YSiBO5 (P3121) by r2SCAN => density 4.13 g/cm³, energy above competing phases 35 meV/atom, cohesive energy 6.86 eV/atom